CuSnPTe in No. 160
functional: MS-PBEl
computed band gap: 0.00 eV

Li5CuO4 in C2/m, -1% biaxial strain in the (100) plane
functional: sX-LDA
computed band gap: 2.85 eV

KTlO2 in P-3m1
functional: r2SCAN meta-GGA
computed band gap: 1.31 eV

PbSi$_{5}$C$_{6}$ in No. 157
functional: DFT-LDA
computed band gap: 2.11 eV